DFT results

| compound | space group | theory | remark | energy of mixing from HfTaSi and HfWSi in the P4/nmm structure [meV/atom] |
|---|---|---|---|---|
| WTaHf₂Si₂ | P4̄m2, No. 115 | r2SCAN-L | doubtful: the cell and its end members may not have kept one structure | -30.53 |